Relaxed structures from a DFT study of an O vacancy near the interface of HfO2/SiO2 on Si(110)

They can include metastable forms and reference structures, such as a clean host or a free molecule. Learned potentials proposed many of the starting structures, and made any amorphous part.

A periodic cell (H4Hf34O129Si122, charge +1, net moment 1 μB), relaxed in HSE06:
289
Lattice="10.8885 0 0 0 11.549 0 -0.6497 0.8591 35.8661" pbc="T T T"
Si 2.349 5.854 0.194
Si 7.975 6.005 0.278
Si 1.135 7.913 0.335
Si 6.654 7.972 0.28
Si 2.51 9.862 0.257
Si 7.843 10.036 0.344
Si 6.721 3.962 0.359
Si 6.447 0.381 0.534
Si 8.06 2.042 0.525
Si 2.537 2.137 0.467
Si 1.193 0.217 0.581
Si 1.056 3.941 0.55
Si 3.869 5.96 2.1
Si 5.245 7.905 2.203
Si 3.832 9.8 2.242
Si 5.297 4.066 2.278
Si 9.281 5.983 2.277
Si 10.664 7.921 2.288
Si 9.271 9.857 2.274
Si 5.119 0.209 2.407
Si 9.385 2.096 2.431
Si 3.869 2.181 2.386
Si 10.715 0.169 2.475
Si 10.636 4.057 2.454
Si 2.525 5.987 4.123
Si 6.571 0.188 4.245
Si 6.594 4.069 4.23
Si 7.937 5.996 4.206
Si 1.123 7.892 4.212
Si 6.55 7.894 4.18
Si 2.501 9.795 4.212
Si 7.923 9.81 4.209
Si 1.181 0.184 4.34
Si 7.917 2.118 4.26
Si 2.471 2.16 4.276
Si 1.138 4.092 4.316
Si 5.2 0.204 6.143
Si 5.209 4.06 6.131
Si 3.844 5.98 6.102
Si 9.275 5.992 6.138
Si 5.206 7.895 6.117
Si 10.66 7.894 6.14
Si 3.862 9.816 6.141
Si 9.28 9.81 6.142
Si 10.636 0.192 6.192
Si 3.852 2.138 6.168
Si 9.289 2.131 6.183
Si 10.637 4.072 6.218
Si 7.894 5.989 8.039
Si 1.148 7.904 8.043
Si 6.545 0.206 8.059
Si 2.471 2.135 8.081
Si 7.916 2.129 8.105
Si 6.549 4.05 8.06
Si 1.115 4.062 8.136
Si 2.494 5.963 8.062
Si 6.518 7.897 8.062
Si 2.497 9.826 8.074
Si 7.89 9.814 8.056
Si 1.137 11.739 8.074
Si 9.3 6.023 9.907
Si 10.666 7.923 9.936
Si 10.615 11.729 9.939
Si 3.778 2.127 10.03
Si 9.337 2.136 10.006
Si 5.197 4.01 9.986
Si 3.811 5.928 10.037
Si 5.117 7.891 9.972
Si 9.264 9.812 9.968
Si 5.164 11.757 9.958
Si 10.628 4.099 10.064
Si 3.794 9.839 10.055
Si 6.752 4.012 11.76
Si 7.903 6.018 11.754
Si 1.139 7.873 11.845
Si 6.589 11.778 11.804
Si 2.29 2.195 11.903
Si 6.477 7.888 11.863
Si 7.862 9.791 11.867
Si 1.054 11.747 11.88
Si 8.041 2.046 11.954
Si 2.457 5.952 12.002
Si 2.426 9.843 12.028
Si 0.942 4.088 12.103
Si 5.306 4.155 13.497
Si 10.307 11.604 13.509
Si 5.128 0.475 13.566
Si 3.804 2.376 13.61
Si 9.078 5.92 13.737
Si 10.621 7.664 13.666
Si 3.964 6.026 13.835
Si 5.173 8.083 13.826
Si 9.259 9.541 13.779
Si 3.944 10.064 13.851
Si 10.376 4.011 14.092
Si 9.134 1.939 14.152
H 5.878 0.69 14.803
H 8.151 6.155 14.878
O 5.624 3.996 15.142
O 0.595 7.565 15.081
O 6.111 8.391 15.134
O 3.307 2.764 15.157
O 8.582 9.232 15.233
O 3.449 5.438 15.306
O 8.176 1.546 15.421
O 3.592 10.332 15.453
O 0.188 4.307 15.562
Si 4.127 4.027 15.853
O 0.548 10.068 15.927
Si 7.154 9.252 16.017
O 6.837 10.84 16.124
Si 0.93 8.494 16.327
Si 7.621 0.612 16.66
O 2.494 8.408 16.724
O 0.653 1.11 16.934
Si 3.287 9.817 16.943
Si -0.155 4.551 17.117
Si 0.749 11.079 17.198
O 9.367 5.399 17.32
O 4.165 3.916 17.428
O 7.171 8.571 17.447
O 6.571 1.447 17.565
O 0.075 8.226 17.649
O 8.86 11.674 17.577
O 2.268 10.842 17.685
O 10.491 3.161 17.889
O 1.029 5.311 17.9
O 4.49 9.702 18
Si 0.624 2.007 18.31
Si 8.672 5.848 18.695
O 7.089 6.009 18.694
O 2.061 2.412 18.919
Si 6.623 1.849 19.142
O 9.093 7.41 19.09
Si -0.286 8.05 19.204
O 7.364 3.247 19.32
Hf 3.771 3.739 19.348
Hf 6.925 8.08 19.319
Hf 9.35 11.163 19.44
Si 1.282 5.513 19.513
O 0.053 1.107 19.578
Si 4.343 9.371 19.603
O 2.859 5.509 19.724
O 4.77 7.779 19.668
O 5.122 2.053 19.797
O 7.443 0.678 19.945
O 0.678 6.978 19.906
O 8.044 9.681 19.863
O -0.293 9.449 20.007
O 9.051 5.073 20.067
O 2.974 9.846 20.233
O 0.596 4.357 20.404
O 5.659 9.899 20.399
O 5.087 4.841 20.543
Hf 7.065 4.619 20.719
O 6.794 6.799 21.05
Hf 1.71 1.493 21.063
O 3.104 2.949 21.116
Hf 4.588 6.676 21.488
Hf 7.109 10.82 21.531
O 9.194 11.335 21.489
O 3.254 12.052 21.828
Hf 10.167 4.703 21.893
Hf 4.687 2.099 21.994
O 6.477 3.081 22.043
O 0.818 11.219 21.979
O 9.64 7.465 22.109
O 3.169 7.984 22.07
Hf 10.099 9.452 22.221
Hf 2.559 10.019 22.197
O 8.147 5.067 22.513
O 5.731 11.93 22.54
O 7.889 9.249 22.559
O 9.539 2.933 22.692
O 1.096 2.17 22.804
O 3.463 5.59 22.812
Hf 7.835 7.159 22.838
O 0.613 5.562 22.946
O 1.025 8.8 22.977
O 5.7 7.408 23.142
Hf 10.212 0.905 23.22
Hf 1.854 6.985 23.471
O 3.822 2.904 23.717
Hf 7.661 2.936 23.726
O 8.289 1.008 23.79
O 3.869 10.022 23.777
O 9.858 10.518 23.876
O 6.04 4.693 24.451
Hf 4.075 4.836 24.544
O 6.362 10.106 24.645
Hf 5.061 11.663 24.562
O 6.114 1.865 24.745
Hf 1.987 2.293 24.734
Hf 4.952 8.485 24.66
O 8.396 6.731 24.771
O 3.4 7.118 24.857
O 0.266 1.162 24.994
O 3.216 0.769 25.244
O 2.15 4.271 25.274
O 0.745 6.78 25.365
Hf 8.352 10.494 25.416
O 8.001 3.511 25.644
Hf 7.203 5.437 26.025
O 5.921 7.08 26.026
O 9.788 9.191 25.987
Hf 9.867 7.313 26.136
O 8.953 12.011 26.432
O 4.568 9.232 26.615
O 5.343 11.801 26.622
Hf 6.488 2.33 26.716
O 3.948 5.408 26.665
Hf 1.812 5.665 26.816
O 1.663 2.036 26.877
Hf -0.037 12.066 27.033
O 7.437 9.817 27.084
O 4.455 2.554 27.187
O 8.642 6.118 27.334
Hf 3.311 0.785 27.397
O 6.278 4.26 27.398
O 1.78 10.83 27.368
Hf 4.504 7.335 27.48
O 0.199 4.672 27.584
O 2.491 7.538 27.62
Hf 5.793 10.199 27.929
O -0.078 7.412 27.997
Hf 1.159 9.039 28.278
Hf 4.457 4.171 28.423
O 6.872 1.656 28.501
O -0.376 1.754 28.459
O 2.515 4.534 28.476
O -0.454 10.459 28.486
Hf 1.085 3.039 28.696
Hf 9.811 5.662 28.996
O 4.946 6.053 29.039
O 5.39 8.503 28.953
O 4.341 11.427 28.999
O 2.672 1.808 29.257
O 8.066 11.297 29.635
O 8.284 4.624 29.741
Si 9.532 10.644 29.83
Si 7.34 1.163 29.953
O 0.225 4.314 30.145
O 1.764 8.96 30.09
O 4.7 3.277 30.326
O 9.22 9.178 30.332
Hf 4.127 1.12 30.587
O 8.362 2.19 30.635
O 9.763 6.751 30.647
Hf 5.381 7.213 30.65
O 6.056 0.902 30.888
O -0.473 11.485 30.883
O 7.245 7.539 31.047
Si 8.187 3.739 31.078
Si 8.802 7.906 31.203
O 4.001 8.372 31.393
Si 2.41 8.481 31.511
O 0.429 2.303 31.682
Si 0.062 3.886 31.719
Si 5.204 4.034 31.722
O 4.853 5.581 31.712
O 6.8 3.883 31.884
O 1.785 7.049 31.937
Si -0.23 0.887 32.148
O 9.401 4.082 32.118
O 3.295 11.784 32.136
O 1.097 4.664 32.683
O 9.006 8.338 32.75
O 2.019 9.512 32.677
O 4.422 3.11 32.828
O 9.271 1.094 32.951
Si 2.282 11.03 33.147
O 0.851 11.768 33.128
Si 1.27 6.2 33.197
O -0.197 6.62 33.702
Si 9.557 7.682 34.091
Si 8.921 1.135 34.515
Si 4.319 3.068 34.452
O 2.245 6.413 34.499
O 2.728 10.941 34.721
O 8.109 2.48 34.939
O 2.776 3.075 34.938
O 8.377 6.91 34.883
O 8.114 11.326 34.904
O 4.991 1.7 35.017
O 5.073 4.415 34.968
H 5.093 8.807 34.964
O 10.221 8.834 35.015
O -0.567 1.217 35.274
H -0.549 4.63 35.288

A periodic cell (H4Hf34O129Si122, charge -1, net moment 1 μB), relaxed in HSE06:
289
Lattice="10.8885 0 0 0 11.549 0 -0.6497 0.8591 35.8661" pbc="T T T"
Si 2.414 5.86 0.197
Si 8.037 6.008 0.324
Si 1.187 7.915 0.336
Si 6.736 7.987 0.301
Si 2.568 9.866 0.255
Si 6.782 3.971 0.391
Si 7.926 10.053 0.373
Si 6.521 0.396 0.55
Si 2.611 2.143 0.502
Si 1.258 0.229 0.593
Si 8.131 2.06 0.555
Si 1.13 3.946 0.573
Si 3.946 5.971 2.105
Si 5.324 7.918 2.215
Si 3.906 9.809 2.224
Si 5.37 4.074 2.308
Si 9.358 5.988 2.309
Si 10.742 7.927 2.305
Si 9.351 9.867 2.302
Si 5.201 0.213 2.424
Si 3.95 2.184 2.412
Si 10.794 0.18 2.493
Si 9.461 2.106 2.456
Si 10.717 4.065 2.479
Si 2.617 5.997 4.139
Si 8.025 6.005 4.241
Si 1.213 7.902 4.227
Si 6.636 7.904 4.196
Si 2.595 9.802 4.202
Si 8.015 9.819 4.244
Si 6.657 0.194 4.271
Si 8.006 2.125 4.292
Si 2.562 2.163 4.303
Si 1.232 4.098 4.337
Si 6.68 4.078 4.26
Si 1.269 0.189 4.357
Si 3.943 5.989 6.12
Si 5.303 7.908 6.133
Si 3.946 9.821 6.134
Si 5.298 0.203 6.178
Si 10.748 0.199 6.228
Si 3.951 2.14 6.192
Si 9.392 2.134 6.211
Si 5.309 4.065 6.171
Si 10.743 4.077 6.245
Si 9.382 5.999 6.165
Si 10.766 7.904 6.17
Si 9.383 9.82 6.178
Si 6.652 0.208 8.1
Si 2.583 2.136 8.109
Si 8.037 2.127 8.145
Si 6.67 4.052 8.095
Si 2.602 5.978 8.085
Si 8.009 5.994 8.068
Si 1.255 7.92 8.078
Si 6.635 7.904 8.069
Si 2.617 9.835 8.071
Si 8.007 9.822 8.102
Si 1.242 11.739 8.12
Si 1.23 4.067 8.164
Si 9.421 6.022 9.938
Si 3.916 2.136 10.044
Si 9.463 2.121 10.049
Si 5.326 4.028 10.03
Si 3.943 5.941 10.046
Si -0.109 7.929 9.988
Si 5.249 7.911 9.974
Si 3.902 9.838 10.048
Si 9.379 9.826 10.024
Si -0.119 11.72 10.028
Si 5.281 11.749 10.005
Si -0.146 4.092 10.09
Si 6.887 4.023 11.816
Si 8.048 6.036 11.804
Si 6.636 7.919 11.85
Si 2.397 2.159 11.871
Si 1.276 7.884 11.888
Si 1.22 11.684 11.945
Si 6.707 11.794 11.86
Si 8.168 2.066 12.005
Si 2.563 5.948 11.985
Si 8.025 9.825 11.967
Si 1.07 4.072 12.124
Si 2.626 9.801 12.061
Si 5.402 4.153 13.529
Si 3.87 2.427 13.584
Si 5.4 0.735 13.719
Si 4.07 6 13.8
Si 9.273 5.979 13.773
Si -0.092 7.759 13.756
Si 5.302 7.985 13.768
Si 9.493 9.677 13.842
Si -0.039 11.643 13.915
Si 9.34 1.893 14.122
Si 10.49 4.004 14.119
Si 3.773 9.624 14.169
O 4.683 10.978 14.307
H 6.294 1.348 14.716
H 8.318 6.171 14.9
O 6.352 8.335 14.989
O 3.297 2.821 15.119
O 5.646 4.004 15.205
O 0.74 7.688 15.194
O 3.496 5.491 15.293
O 8.751 9.298 15.274
O 8.41 1.553 15.464
O 0.276 4.262 15.633
Si 4.117 4.062 15.831
Si 7.264 9.285 15.904
O 6.902 10.872 15.987
Si 1.105 11.389 15.968
O 2.663 11.185 16.377
O 0.353 10.029 16.458
Si 7.673 0.624 16.589
Si 0.919 8.519 16.554
Si 3.488 9.759 16.559
O 0.639 1.048 16.919
O 2.451 8.568 17.034
Si -0.121 4.446 17.173
O 4.069 3.945 17.422
O 9.4 5.305 17.363
O 7.155 8.616 17.361
O 6.586 1.444 17.497
O 8.801 11.623 17.623
O 0.052 7.887 17.737
O 10.473 3.06 17.941
O 1.047 5.184 18.024
O 4.38 9.97 17.956
Si 0.559 1.833 18.291
O 7.047 5.907 18.609
Si 8.633 5.748 18.685
O 1.98 2.271 18.959
Si 6.547 1.814 19.077
O 8.977 7.327 19.117
Hf 6.846 7.958 19.146
O 7.316 3.187 19.333
Hf 3.656 3.7 19.31
Si 10.497 7.945 19.256
Si 4.189 9.527 19.506
Hf 9.17 11.11 19.457
O -0.039 0.946 19.555
Si 1.219 5.47 19.623
O 4.756 7.943 19.599
O 5.034 2.058 19.723
O 7.307 0.628 19.929
O 2.804 5.545 19.851
O 7.767 9.61 19.875
O 10.406 9.396 19.967
O 8.981 5.003 20.083
O 0.523 6.883 20.06
O 2.727 9.804 20.102
O 0.556 4.274 20.484
O 5.008 4.788 20.467
O 5.256 10.189 20.542
Hf 6.977 4.564 20.71
Hf 1.6 1.469 21.027
O 6.666 6.732 20.987
O 3.001 2.938 21.102
Hf 4.451 6.654 21.346
Hf 6.9 10.763 21.505
O 9.039 11.293 21.5
O 3.158 12.028 21.758
Hf 4.586 2.084 21.939
Hf 10.072 4.661 21.908
O 6.374 3.062 22.043
O 3.057 7.965 21.988
O 0.708 11.206 21.964
O 9.507 7.459 22.097
Hf 2.462 9.997 22.092
Hf 9.964 9.434 22.21
O 8.049 5.036 22.507
O 7.749 9.226 22.567
O 5.648 11.981 22.589
O 9.43 2.886 22.689
O 1.001 2.149 22.798
O 3.389 5.586 22.758
Hf 7.692 7.138 22.789
O 0.924 8.784 22.916
O 0.502 5.554 22.961
O 5.568 7.408 23.069
Hf 10.126 0.876 23.211
Hf 1.764 6.984 23.414
O 3.744 2.885 23.687
Hf 7.56 2.902 23.731
O 3.771 10.015 23.716
O 8.225 0.983 23.877
O 9.772 10.494 23.873
O 5.956 4.684 24.435
Hf 3.991 4.833 24.486
Hf 4.954 11.666 24.542
Hf 4.849 8.487 24.59
O 6.254 10.114 24.636
Hf 1.897 2.287 24.701
O 8.3 6.727 24.735
O 6.034 1.862 24.778
O 3.302 7.11 24.81
O 0.186 1.143 24.988
O 3.117 0.77 25.232
O 2.073 4.269 25.234
O 0.662 6.795 25.341
Hf 8.257 10.537 25.386
O 7.924 3.517 25.631
Hf 7.122 5.446 25.992
O 5.838 7.085 25.979
O 9.665 9.198 25.973
Hf 9.774 7.324 26.095
O 8.887 12.013 26.457
O 3.877 5.407 26.628
O 4.469 9.222 26.574
O 5.229 11.805 26.613
Hf 6.419 2.344 26.722
Hf 1.741 5.669 26.766
O 1.588 2.05 26.862
Hf -0.11 12.07 27.029
O 7.344 9.863 27.068
O 4.391 2.56 27.195
O 8.567 6.128 27.305
Hf 3.233 0.799 27.384
O 6.209 4.273 27.391
Hf 4.431 7.331 27.437
O 1.717 10.832 27.356
O 0.132 4.682 27.554
O 2.417 7.532 27.586
Hf 5.684 10.2 27.883
O -0.161 7.433 27.967
Hf 1.099 9.037 28.256
Hf 4.383 4.186 28.413
O 2.445 4.554 28.447
O 6.829 1.638 28.49
O -0.436 1.764 28.458
O -0.503 10.46 28.485
Hf 1.024 3.052 28.679
O 5.321 8.5 28.913
Hf 9.757 5.686 28.961
O 4.881 6.064 29.013
O 4.27 11.435 28.989
O 2.616 1.834 29.244
O 8.247 4.628 29.713
O 8.049 11.307 29.662
Si 9.513 10.659 29.846
Si 7.306 1.165 29.945
O 0.185 4.351 30.117
O 1.729 8.949 30.06
O 4.655 3.299 30.323
O 9.224 9.202 30.38
Hf 4.09 1.14 30.564
O 8.322 2.202 30.624
O 9.709 6.759 30.625
Hf 5.346 7.231 30.617
O 6.016 0.913 30.873
O -0.474 11.511 30.874
O 7.206 7.584 31.023
Si 8.163 3.753 31.057
Si 8.77 7.916 31.214
O 3.977 8.398 31.364
Si 2.385 8.492 31.484
O 0.418 2.333 31.632
Si 0.044 3.915 31.69
Si 5.18 4.055 31.715
O 4.827 5.603 31.689
O 6.779 3.915 31.861
O 1.785 7.054 31.919
Si -0.224 0.919 32.134
O 9.382 4.099 32.091
O 3.293 11.789 32.11
O 1.098 4.672 32.648
O 1.988 9.533 32.638
O 4.437 3.136 32.844
O 8.975 8.308 32.769
O 9.295 1.133 32.957
Si 2.282 11.041 33.127
O 0.869 11.809 33.101
Si 1.284 6.202 33.187
O -0.186 6.615 33.675
Si 9.582 7.676 34.103
Si 8.989 1.164 34.538
Si 4.381 3.083 34.475
O 2.268 6.414 34.477
O 2.747 10.941 34.686
O 8.432 6.893 34.917
O 8.198 11.348 34.928
O 5.068 1.715 35.022
O 8.18 2.507 34.961
O 2.842 3.086 34.963
O 5.146 4.428 34.98
O -0.61 8.829 34.999
H 5.194 8.817 34.969
O -0.48 1.251 35.259
H -0.462 4.629 35.3

A periodic cell (H4Hf34O129Si122, charge -1, net moment 1 μB), relaxed in HSE06:
289
Lattice="10.8885 0 0 0 11.549 0 -0.6497 0.8591 35.8661" pbc="T T T"
Si 2.342 5.874 0.196
Si 7.969 6.026 0.295
Si 1.124 7.933 0.334
Si 6.651 7.998 0.292
Si 2.503 9.882 0.255
Si 6.714 3.985 0.369
Si 7.841 10.063 0.359
Si 6.441 0.408 0.54
Si 8.058 2.066 0.527
Si 2.535 2.162 0.475
Si 1.188 0.243 0.579
Si 1.049 3.963 0.56
Si 3.86 5.987 2.105
Si 5.237 7.933 2.212
Si 3.821 9.827 2.245
Si 5.289 4.093 2.286
Si 9.272 6.01 2.292
Si 10.657 7.948 2.294
Si 9.262 9.885 2.29
Si 5.113 0.236 2.413
Si 9.376 2.123 2.438
Si 3.861 2.207 2.396
Si 10.711 0.197 2.474
Si 10.629 4.083 2.463
Si 2.516 6.018 4.132
Si 6.584 4.1 4.24
Si 7.929 6.028 4.222
Si 1.112 7.924 4.223
Si 6.538 7.925 4.193
Si 2.493 9.827 4.221
Si 7.915 9.841 4.227
Si 1.168 0.215 4.346
Si 6.56 0.218 4.258
Si 7.91 2.148 4.271
Si 2.463 2.189 4.287
Si 1.129 4.122 4.328
Si 5.2 4.094 6.141
Si 3.832 6.015 6.114
Si 5.196 7.931 6.133
Si 5.191 0.237 6.159
Si 10.63 0.226 6.203
Si 3.84 2.171 6.183
Si 9.276 2.162 6.198
Si 10.629 4.103 6.231
Si 9.267 6.025 6.155
Si 10.65 7.931 6.155
Si 9.267 9.845 6.164
Si 3.847 9.851 6.158
Si 1.111 0.229 8.095
Si 6.536 0.241 8.076
Si 2.458 2.165 8.097
Si 7.91 2.165 8.128
Si 6.539 4.085 8.069
Si 2.476 6.004 8.071
Si 7.886 6.026 8.057
Si 1.133 7.945 8.063
Si 6.51 7.936 8.079
Si 2.482 9.869 8.094
Si 7.886 9.852 8.088
Si 1.102 4.097 8.154
Si 9.289 6.065 9.93
Si 5.164 0.24 9.982
Si 3.768 2.158 10.046
Si 9.318 2.166 10.037
Si 5.167 4.057 9.982
Si 3.795 5.972 10.04
Si 5.11 7.933 9.99
Si 10.654 7.969 9.964
Si 9.254 9.859 10.006
Si 10.62 11.771 9.982
Si 10.61 4.132 10.078
Si 3.784 9.877 10.074
Si 6.729 4.057 11.737
Si 7.878 6.064 11.77
Si 6.603 11.812 11.822
Si 2.264 2.205 11.904
Si 1.131 7.916 11.876
Si 6.474 7.953 11.878
Si 7.894 9.827 11.941
Si 1.003 11.774 11.935
Si 8.012 2.116 11.986
Si 2.434 5.992 11.998
Si 2.41 9.903 12.041
Si 0.931 4.116 12.112
Si 5.285 4.212 13.473
Si 5.118 0.52 13.567
Si 3.792 2.421 13.595
Si 9.081 5.952 13.738
Si 10.616 7.704 13.71
Si 3.948 6.08 13.827
Si 5.147 8.142 13.838
Si 9.324 9.632 13.838
Si 10.506 11.652 13.792
Si 3.916 10.125 13.885
Si 9.125 1.934 14.119
Si 10.35 4.016 14.093
H 5.859 0.76 14.805
H 8.141 6.178 14.87
O 3.306 2.809 15.147
O 5.62 4.048 15.117
O 0.6 7.474 15.105
O 6.099 8.414 15.142
O 3.438 5.481 15.298
O 8.577 9.252 15.251
O 8.146 1.575 15.403
O 0.213 4.32 15.544
O 3.561 10.423 15.476
Si 4.126 4.073 15.83
Si 7.149 9.284 16.012
O 0.525 9.92 16.051
O 6.816 10.867 16.115
Si 1.005 8.39 16.352
Si 7.592 0.651 16.645
O 2.607 8.342 16.602
Si 3.261 9.804 16.936
O 0.731 0.942 16.99
Si -0.127 4.483 17.107
O 9.395 5.33 17.329
O 4.177 3.965 17.408
O 7.172 8.592 17.444
Si 0.609 10.889 17.421
O 6.521 1.476 17.549
O 8.788 11.742 17.609
O 0.311 7.986 17.747
O 10.535 3.065 17.818
O 2.207 10.652 17.794
O 1.046 5.199 17.954
O 4.511 9.693 17.961
Si 0.676 1.919 18.268
Si 8.703 5.823 18.685
O 7.122 5.995 18.699
O 2.104 2.386 18.902
Si 6.625 1.846 19.127
O 9.136 7.387 19.05
O 7.363 3.249 19.306
Hf 3.787 3.713 19.313
Si -0.208 7.938 19.255
Hf 6.985 8.097 19.307
Hf 9.525 11.093 19.324
O 0.075 1.154 19.627
Si 1.271 5.378 19.568
O 4.783 7.751 19.64
Si 4.396 9.352 19.554
O 5.116 2.063 19.783
O 2.848 5.455 19.776
O 8.143 9.664 19.849
O 7.398 0.697 19.97
O 0.61 6.79 20.038
O 9.079 5.058 20.07
O -0.206 9.302 20.107
O 3.068 9.844 20.255
O 5.755 9.836 20.319
O 0.608 4.194 20.452
O 5.103 4.835 20.517
Hf 7.077 4.617 20.7
Hf 1.71 1.54 21.039
O 6.803 6.791 21.047
O 3.126 2.96 21.116
Hf 4.587 6.659 21.438
Hf 7.182 10.834 21.449
O 9.261 11.293 21.45
O 3.253 12.061 21.819
Hf 4.702 2.064 21.948
Hf 10.169 4.694 21.897
O 6.481 3.068 22.033
O 0.845 11.224 21.983
O 9.643 7.407 22.146
O 3.16 7.956 22.058
Hf 10.093 9.405 22.204
Hf 2.555 10.02 22.168
O 8.14 5.042 22.515
O 5.744 11.887 22.506
O 7.911 9.229 22.561
O 9.542 2.921 22.703
O 1.094 2.17 22.806
O 3.475 5.572 22.797
Hf 7.824 7.145 22.831
O 0.636 5.529 22.95
O 1.028 8.785 22.98
O 5.685 7.386 23.129
Hf 10.222 0.868 23.165
Hf 1.86 6.975 23.442
O 8.283 0.964 23.738
O 3.832 2.874 23.706
Hf 7.67 2.907 23.697
O 3.861 10.005 23.757
O 9.88 10.508 23.873
O 6.036 4.673 24.447
Hf 4.071 4.792 24.503
Hf 5.06 11.639 24.508
Hf 4.933 8.465 24.624
O 6.347 10.083 24.639
O 6.124 1.834 24.731
Hf 1.983 2.267 24.699
O 8.384 6.704 24.776
O 3.378 7.106 24.862
O 0.264 1.138 24.974
O 3.212 0.744 25.222
O 2.148 4.244 25.256
O 0.726 6.76 25.369
Hf 8.35 10.49 25.353
O 7.994 3.484 25.63
Hf 7.194 5.414 26.006
O 5.916 7.063 26.013
O 9.768 9.176 25.971
Hf 9.849 7.3 26.126
O 8.94 11.998 26.398
O 3.949 5.383 26.647
O 4.548 9.21 26.592
O 5.324 11.781 26.593
Hf 6.488 2.303 26.691
Hf 1.815 5.641 26.775
O 1.661 2.017 26.858
Hf -0.051 12.053 26.993
O 7.435 9.821 27.055
O 4.453 2.528 27.182
O 8.631 6.099 27.333
O 1.768 10.808 27.343
Hf 3.304 0.761 27.359
O 6.28 4.229 27.392
Hf 4.491 7.317 27.447
O 0.194 4.672 27.571
O 2.472 7.514 27.611
Hf 5.785 10.185 27.879
O -0.115 7.423 28.008
Hf 1.149 9.024 28.26
O -0.391 1.75 28.421
Hf 4.454 4.157 28.396
O 6.875 1.606 28.476
O 2.509 4.513 28.453
O -0.457 10.456 28.476
Hf 1.079 3.022 28.663
O 5.379 8.49 28.924
Hf 9.809 5.659 28.978
O 4.943 6.04 29.016
O 4.331 11.409 28.977
O 2.652 1.788 29.246
O 8.28 4.615 29.728
O 8.068 11.271 29.657
Si 9.544 10.639 29.826
Si 7.334 1.139 29.936
O 0.221 4.294 30.132
O 1.761 8.957 30.077
O 4.686 3.265 30.316
O 9.273 9.172 30.35
Hf 4.113 1.103 30.552
O 8.352 2.177 30.615
Hf 5.383 7.213 30.611
O 9.754 6.729 30.652
O 6.045 0.894 30.87
O -0.468 11.5 30.871
O 7.245 7.56 31.01
Si 8.181 3.726 31.058
Si 8.805 7.899 31.195
O 3.999 8.359 31.374
Si 2.41 8.479 31.494
O 0.43 2.303 31.703
Si 0.056 3.883 31.707
Si 5.197 4.03 31.703
O 4.863 5.581 31.685
O 6.794 3.867 31.867
O 1.775 7.054 31.933
Si -0.236 0.886 32.148
O 9.392 4.068 32.103
O 3.283 11.79 32.124
O 1.081 4.673 32.674
O 8.978 8.325 32.75
O 2.032 9.511 32.667
O 4.415 3.135 32.832
O 9.262 1.091 32.949
Si 2.279 11.031 33.138
O 0.839 11.751 33.125
Si 1.257 6.207 33.193
O -0.21 6.626 33.698
Si 9.546 7.688 34.093
Si 8.92 1.155 34.517
Si 4.316 3.095 34.454
O 2.23 6.425 34.496
O 2.722 10.949 34.713
O 8.105 2.499 34.938
O 2.774 3.103 34.944
O 8.374 6.92 34.899
O 8.119 11.347 34.92
O 4.988 1.726 35.019
O 5.071 4.442 34.971
H 5.098 8.831 34.969
O 10.217 8.847 35.003
O -0.559 1.254 35.258
H -0.55 4.648 35.292
